Simulation summary

r2SCAN molecular dynamics predicts that one impact of a neutral 25 eV Ar atom on Si(100)-(2×1)-Cl (one per dimer atom) with 6.8 F per nm² in place of Cl (polar angle 0°, aim 0.1 Å from highest Si, trajectory clearing F at 1.5 Å above the top by 0.59 Å and Si at the top by 0.10 Å, T_slab = 0 K, at F_max on the projectile) (remark: one trajectory, not a mean) has a force on the bombarding species of 26.5 eV/Å, a projectile–F nearest-neighbor distance of 1.58 Å, a signed depth of the projectile from the uppermost host atom (positive downward) of -2.70 Å and an E_kin of the projectile of 12.52 eV.
r2SCAN molecular dynamics gives one impact of a neutral 25 eV Kr atom on clean (0001)-oriented ruthenium surface (incidence along the surface normal, lateral distance 0.77 Å to an Ru at the top and 1.30 Å to an Ru 2.0 Å below the top, slab temperature 0 K, at peak projectile force) (remark: one trajectory, not a mean) a force on the bombarding species of 45.8 eV/Å, a projectile–Ru nearest-neighbor distance of 1.70 Å, a signed depth of the projectile from the uppermost host atom (positive downward) of -1.37 Å and an E_kin of the projectile of 9.14 eV.
r2SCAN molecular dynamics predicts that one impact of a neutral 25 eV Ar atom on GaN(0001) with 75% of a monolayer of Cl, counted per top Ga atom (θi = 0°, aim point 0.1 Å off the centre of the largest gap between the top atoms, impact parameters 0.89 Å to Ga (0.1 Å below the top) and 0.96 Å to N (0.7 Å below the top), T = 0 K, at the instant of maximum force on the projectile) (remark: one trajectory, not a mean) has a force on the bombarding species of 31.6 eV/Å, a projectile–Ga nearest-neighbor distance of 1.63 Å, a signed depth of the projectile from the uppermost host atom (positive downward) of -0.94 Å and an E_kin of the projectile of 7.02 eV.
r2SCAN molecular dynamics gives one impact of a neutral 25 eV Ar atom on reconstructed amorphous SiO₂ with F (perpendicular incidence, target point 0.1 Å from the highest Si, line 0.89 Å from F lying 0.8 Å above the top and 0.10 Å from Si lying 0.4 Å below the top, substrate at 0 K, snapshot at the projectile's force maximum) (remark: one trajectory, not a mean; a learned potential made the glass) a force on the bombarding species of 22.7 eV/Å, a projectile–F nearest-neighbor distance of 1.67 Å, a signed depth of the projectile from the uppermost host atom (positive downward) of -1.91 Å and an E_kin of the projectile of 13.92 eV.
r2SCAN molecular dynamics predicts that one impact of a neutral 15 eV Ar atom on 1L-WS₂ (perpendicular impact 0.1 Å from the topmost atom (S), trajectory 0.10 Å from S at the top and 1.73 Å from W at −1.6 Å relative to the top, substrate T = 0 K, at the time of greatest force on the projectile) (remark: one trajectory, not a mean) has a force on the bombarding species of 17.8 eV/Å, a projectile–S nearest-neighbor distance of 1.80 Å, a signed depth of the projectile from the uppermost host atom (positive downward) of -1.56 Å and an E_kin of the projectile of 4.69 eV.
r2SCAN molecular dynamics predicts that one impact of a neutral 50 eV Ar atom on reconstructed clean β-Si₃N₄(0001) (30° off-normal incidence, trajectory 0.99 Å from N 1.7 Å beneath the top and 1.98 Å from Si 1.9 Å beneath the top, 0 K substrate, at the instant the projectile feels the largest force) (remark: one trajectory, not a mean) has a force on the bombarding species of 40.8 eV/Å, a projectile–Si nearest-neighbor distance of 1.54 Å, a signed depth of the projectile from the uppermost host atom (positive downward) of 1.20 Å and an E_kin of the projectile of 14.85 eV.
r2SCAN molecular dynamics predicts that one impact of a neutral 25 eV Ar atom on fluorinated monoclinic HfO2(-111), with 18.3 F per nm², after 2.3 exchanges per nm² of O for 2 F (incident along the normal, on a line that passes 1.32 Å from F 1.0 Å above the top and 0.56 Å from Hf 0.5 Å below the top, slab at 0 K, at the moment of the greatest force on the projectile) (remark: one trajectory, not a mean) has a force on the bombarding species of 36.9 eV/Å, a projectile–Hf nearest-neighbor distance of 1.78 Å and a signed depth of the projectile from the uppermost host atom (positive downward) of -1.00 Å.